Simulation summary

Compound, Symmetry, System, Functional, Remark, Result
ordered In0.2Al0.8P0.8Sb0.2, No. 160, biaxially strained by +1% in the (0001) plane, PBEsol, -, theoretical Eg^dir 0.608 eV
CoCu3, No. 221, up-up-down-down spin configuration, PBEsol, -, magnetic moment per atom 0.00 μ_B/atom
Zr3S, No. 182, -, r²SCAN, -, formation energy -0.87 eV per atom
MgSnB4, P6/mmm, -, PBEsol, -, electronic density of states near the Fermi level (within about 0.2 eV) 0.265 states/eV per atom; G_Hill 68.03 GPa; VRH Young's modulus 171.8 GPa; C11 376.2 GPa; C12 62.17 GPa; C13 80.23 GPa
Sc2NiIn8, No. 123, -, PBEsol+DMFT, -, theoretical bandgap energy 0.00 eV
MgBe3SeTe3, No. 160, -, PET-MAD-S 1.6+D3(BJ) (machine-learned potential), -, bulk modulus 54 GPa
MoCo3Si4, No. 146, biaxially strained by -0.5% in the (0001) plane, r²SCAN, -, atomic volume 11.7 Å3/atom
CaCu2Ga, No. 166, -, r²SCAN, -, atomic volume 18.9 Å3/atom
K2NiF4-type Ca2SiO4, -, at 16 GPa, rMS-RPBEl, -, harmonic average of the effective mass of holes over crystal directions 1.045 m_e
Sr3Ga3Ge2TaO14, No. 150, biaxially strained by +1% in the (0001) plane, MACE-MPA-0 (machine-learned potential), -, atomic volume 14.3 Å3/atom
C4O2Se4, No. 14, biaxially strained by +1.5% in the (010) plane, HSE06+D3, -, electron effective mass 2.30 m_e
MoMnCrO6, P312, -, r²SCAN, not the ground state, magnetic moment per atom 0.78 μ_B/atom
W2HfS2Se2Te2, No. 156, -, rev-vdW-DF2, -, formation energy -0.60 eV per atom
C44H34N2O6, No. 2, -, HSE06+D3(BJ), -, theoretical Eg^dir 1.447 eV
GaAl3P2Sb2, Cm, +1% biaxial strain in the (001) plane, PBEsol, -, strain energy 1.794 meV per atom; mean in-plane stress σ∥ (positive = tensile) 1.166 GPa
HgIn4As4S, No. 160, -, r²SCAN, -, formation energy -0.37 eV per atom